DFT results

r2SCAN run on HfSi2 (space group Fm-3m) finished: mean density of states in a window of roughly ±0.2 eV centred on EF = 0.739 states/eV per atom, average Fermi velocity = 5.457 10⁵ m/s, E − E(Cmcm) = 851.9 meV per atom
PBE run on Ti2MoWCN (space group Imm2, #44), +1% biaxial strain in the (001) plane finished: mean density of states in a window of roughly ±0.2 eV centred on EF = 0.847 states/eV per atom, strain energy per atom = 3.603 meV per atom, average of the two in-plane principal stresses (tension taken as positive) = 4.405 GPa
PW91 run on Fe2PtPd (space group Pmmm, #47) finished: mean density of states in a window of roughly ±0.2 eV centred on EF = 0.639 states/eV per atom, average Fermi velocity = 4.515 10⁵ m/s, spin polarization near the Fermi level = -50.58 %, largest on-site spin moment = 2.939 μB
LDA run on CuCoAl2 (space group Fm-3m, #225) finished: mean density of states in a window of roughly ±0.2 eV centred on EF = 0.525 states/eV per atom, average Fermi velocity = 5.498 10⁵ m/s
LDA run on Hf5Nb3 (space group Pm), at 10 GPa finished: mean density of states in a window of roughly ±0.2 eV centred on EF = 1.084 states/eV per atom
SCAN run on Ag2H2PCl (space group Amm2, #38) finished: mean density of states in a window of roughly ±0.2 eV centred on EF = 0.061 states/eV per atom
PBEsol run on WReS3Se (space group P3m1, #156) finished: mean density of states in a window of roughly ±0.2 eV centred on EF = 0.597 states/eV per atom, largest on-site spin moment = 0.001 μB
rSCAN run on WMoO2S2 (space group P-6m2, #187) finished: mean density of states in a window of roughly ±0.2 eV centred on EF = 0.113 states/eV per atom
LDA run on ReWS2Se2 (space group P3m1, #156), at 1.5 GPa finished: mean density of states in a window of roughly ±0.2 eV centred on EF = 0.441 states/eV per atom
PBEsol run on Ti2HfMoSi4 (space group Pmm2) finished: mean density of states in a window of roughly ±0.2 eV centred on EF = 0.516 states/eV per atom
PBEsol run on ScNi2 (space group Fd-3m) finished: mean density of states in a window of roughly ±0.2 eV centred on EF = 0.725 states/eV per atom, arithmetic mean of the Voigt and Reuss shear moduli = 71.40 GPa, E_Hill = 186.4 GPa, elastic stiffness c11 = 229.0 GPa, elastic stiffness c12 = 124.6 GPa, elastic stiffness c44 = 88.09 GPa
MS2 run on fluorite-type PtAl2 (space group Fm-3m, #225) finished: mean density of states in a window of roughly ±0.2 eV centred on EF = 0.389 states/eV per atom, average Fermi velocity = 10.06 10⁵ m/s